Calculated properties

RuNbP in F4̄3m, cubic / DFT-LDA / volume per atom: 16 Å3/atom